When BaAgAl6 (P4/mmm) is calculated with r2SCAN, the density of electronic states g(E) within roughly 0.2 eV on either side of the Fermi level is 0.274 states/eV per atom. We ran HSE06 on LaSc3S4 (Pm-3m) and found that its density of electronic states g(E) within roughly 0.4 eV on either side of the Fermi level is 0.479 states/eV per atom, its G_H is 43.44 GPa, its aggregate Young's modulus Y (VRH) is 113.6 GPa, its highest Γ-point phonon frequency of the simulation cell is 387.1 cm-1, its mixing enthalpy with respect to Fm-3m ScS and Fm-3m LaS is 166.2 meV atom⁻¹ and its Poisson's ratio (Voigt–Reuss–Hill average) is 0.307. We ran LDA on Sc2NiAg (Fm-3m) and found that its computed bandgap energy is 0.00 eV. We ran LDA on InAl2NP2 (Imm2) ((001) in-plane biaxial strain of +3%) and found that its computed minimum direct energy gap is 0.909 eV. We ran r2SCAN+SOC on Ca2AuGa3 (Cm) and found that its enthalpy of formation is -0.69 eV atom⁻¹. We ran PBEsol on Al4PAs2Sb (R3m) (+3% uniaxial strain along [0001]) and found that its wavenumber of the lowest-lying optical phonon at the Brillouin zone centre (negative if imaginary) is 48.73 cm-1, its mean κ_lat (T = 300 K) is 24.56 W m-1 K-1, its phonon thermal conductivity κ_ph in the plane normal to c at room temperature is 29.43 W m-1 K-1 and its average κ_L at room temperature (isotopically pure) is 24.74 W m-1 K-1. We ran r2SCAN on YSc3Ag6 (Amm2) and found that its density of electronic states g(E) within roughly 0.4 eV on either side of the Fermi level is 0.637 states/eV per atom, its highest Γ-point phonon frequency of the simulation cell is 210.5 cm-1 and its mixing enthalpy with respect to I4/mmm Sc2Ag3 and I4/mmm Y2Ag3 is 11.05 meV atom⁻¹. We ran PET-OMat-S (machine-learned potential) on V5FeRu2 (Cmmm) and found that its volume is 13.1 Å3/atom. When SrN3F (P2_1/m) is calculated with HSE06 (remark: doubtful: it includes the strain energy of another functional's geometry), the enthalpy of formation is -1.24 eV atom⁻¹. We ran HSEsol on TaTiN2 (Cmc21) and found that its density of electronic states g(E) within roughly 0.2 eV on either side of the Fermi level is 0.448 states/eV per atom. When CdI2-type silicon disulfide (P-3m1) (+1.5% [11-20] uniaxial strain) is calculated with PET-OMAD-S+D3(BJ) (machine-learned potential), the wavenumber of the lowest-lying optical phonon at the Brillouin zone centre (negative if imaginary) is 252.0 cm-1. When rock-salt CaO (Fm-3m) is calculated with HSE06, the computed bandgap energy is 5.31 eV. In experiments on it, the band gap is 7.0 eV.